DFT results

1. gas-phase reaction e + NbO(NH₂)₂ → Nb(NH₂)₂ + O⁺ + 2e: r2SCAN-D4//ωB97X-D3(BJ) (remark: not checked against measurements) thermochemical threshold energy at 0 K 21.59 eV
2. loss of one Br atom from adsorbed SiBr₃ to the surface, forming SiBr₂* and Br*, on Si-terminated NbSi₂(101̄2): r2SCAN+rVV10//rev-vdW-DF2 (remark: the same calculation in rev-vdW-DF2 missed its lab check; no saddle was found on the path) energy of the proposed path's top above the adsorbed reactant 0.11 eV
3. gaseous B2Cl4, name: diboron tetrachloride: binary-encounter-Bethe (BEB) theory on Hartree-Fock orbitals with an ωB97M-V threshold (remark: not checked against measurements) electron-impact ionization rate coefficient (Maxwellian electrons, kT = 2 eV) 1.9e-16 m³/s, electron-impact ionization rate coefficient (Maxwellian electrons, kT = 3 eV) 2.1e-15 m³/s, electron-impact ionization rate coefficient (Maxwellian electrons, kT = 5 eV) 1.6e-14 m³/s, electron-impact ionization rate coefficient (Maxwellian electrons, kT = 10 eV) 9.6e-14 m³/s
4. gas-phase dissociation AlF3(thf)⁻ (rearranged) → AlF2(thf) + F⁻, thf: tetrahydrofuran: ωB97M-V//ωB97X-D3(BJ) (remark: not checked against measurements) dissociation energy at 0 K 5.04 eV
5. solid C6H18SSi2 (SMILES C[Si](C)(C)S[Si](C)(C)C), molecular crystal, space group C2/c, 2 formula units per primitive cell: PBE0-D4//rev-vdW-DF2 (remark: the same calculation in rev-vdW-DF2 missed its lab check on differences between like compounds) static sublimation energy (no vibrations) 72.4 kJ/mol, sublimation enthalpy at 298 K 67.8 kJ/mol, D4 dispersion part of the static sublimation energy 79.6 kJ/mol
6. wurtzite GaN, vacancy on the Ga sublattice complexed with B incorporated on the Ga sublattice, charge -2, spin 1/2, about C1 symmetry, nucleus: Ga with 4 N at 1.93 to 1.99 Å, 4.36 Å from the atom with the most spin: r2SCAN on HSE06 geometries quadrupole coupling eQVzz/h of ⁶⁹Ga 7.42 MHz, net spin on the atom (in its Voronoi cell) 0.012 electrons
7. gas-phase reaction Ti(iPr)Cl3 → TiHCl3 + propene: ωB97M(2)//PBE0-D3(BJ) (remark: not checked against measurements) reaction enthalpy at 298 K 143.5 kJ/mol
8. dipolar dissociation (DD) channel e⁻ + WFCl₄ → Cl⁻ + [WFCl₃]⁺ + e⁻ (gas phase): ωB97M-V//ωB97X-D3(BJ) (remark: not checked against measurements) thermochemical threshold energy at 0 K 7.69 eV